Computed values

Ga$_5$Al$_3$Se$_5$S$_3$ [#156] (at p = 4.5 GPa) was studied in r2SCAN+D3(BJ), where its hole conductivity effective mass (directional harmonic mean) equals 0.433 m_e.
C$_{12}$H$_4$I$_4$Te$_2$S$_4$ [#2] was studied in HSE06+D3(BJ) (remark: doubtful), where its hole conductivity effective mass (directional harmonic mean) equals 0.797 m_e.
C18H14O2S2 [P-1] (at 4 GPa) was studied in MGGAC (remark: doubtful), where its hole conductivity effective mass (directional harmonic mean) equals 1.259 m_e.
PbCd$_4$Se$_5$ [#44] (uniaxial strain ∥ [001]: -4.5%) was studied in mBJ (remark: doubtful), where its hole conductivity effective mass (directional harmonic mean) equals 2.880 m_e.
Within PBEsol, orthorhombic Mg3SSeTe [Imm2] (remark: doubtful) is found to have a hole conductivity effective mass (directional harmonic mean) of 0.703 m_e.
Within r2SCAN, LiAs$_3$O$_8$ [#12] (remark: doubtful) is found to have a hole conductivity effective mass (directional harmonic mean) of 2.414 m_e.
Within HLE17, C$_8$H$_6$S$_2$ [#14] (uniaxial strain ∥ [001]: +0.75%) is found to have a hole conductivity effective mass (directional harmonic mean) of 7.107 m_e.
orthopyroxene MgGeO$_3$ (biaxial ε$_∥$ = -0.75%, (001) plane) was studied in r2SCAN+D3(BJ)-ATM, where its hole conductivity effective mass (directional harmonic mean) equals 6.332 m_e, its strain-induced change in total energy equals 0.908 meV per atom and its mean in-plane normal stress in the tension-positive convention equals -1.744 GPa.
Within PBEsol, MgMnTeO$_6$ [#149] (remark: not the ground state) is found to have a hole conductivity effective mass (directional harmonic mean) of 2.996 m_e, a Hill-averaged shear modulus G$_H$ of 71.31 GPa, a Hill-averaged Young's modulus of 181.0 GPa, an elastic modulus C$_{11}$ of 301.2 GPa, an elastic modulus C$_{12}$ of 117.8 GPa and an elastic modulus C$_{13}$ of 65.67 GPa.
Hf$_2$SnS$_5$Se [#156] (biaxial ε$_∥$ = +1.5%, (0001) plane) was studied in TASK, where its hole conductivity effective mass (directional harmonic mean) equals 0.388 m_e.
C$_8$H$_{32}$N$_4$O$_{16}$P$_4$ [#82] (at p = 4 GPa) was studied in PBEsol+D3, where its hole conductivity effective mass (directional harmonic mean) equals 5.491 m_e.
Within mBJ, Mg$_4$SSe$_2$Te [#39] (remark: doubtful) is found to have a hole conductivity effective mass (directional harmonic mean) of 0.793 m_e.